Formula  Space group  Theory  Nearest-neighbour Mn–O distance [Å]  Nearest-neighbour Pt–O distance [Å]  Nearest-neighbour Mg–O distance [Å]
trigonal magnesium manganese platinum oxide MgMnPtO6  No. 163  r2SCAN  1.90  1.97  1.99